r²SCAN predicts that O diffusion along the bcc Mo Σ3[1-10](111) STGB (remark: this method missed its lab check) has a segregation energy from its most stable site in bulk Mo (negative if bound) of -2.66 eV. PBEsol gives N diffusion along the coincidence interface of Mo(001) with TiN(001) (8:9 heterointerface supercell, azimuthal angle 45°, misfit strain of -0.7% and -0.7% accommodated in TiN) (remark: the same calculation in r2SCAN missed its lab check; an idealized interface) a segregation energy from its most stable site in bulk Mo (negative if bound) of -1.86 eV.